- LaCu3O6 in No. 123: r²SCAN formation energy per atom -1.26 eV atom⁻¹
- Mn2Au in No. 139: r²SCAN formation energy per atom -0.34 eV atom⁻¹
- CoMnSe3 in No. 147: r2SCAN+rVV10 formation energy per atom -0.54 eV atom⁻¹
- RuV2O7 in No. 205: r2SCAN+rVV10 formation energy per atom -2.06 eV atom⁻¹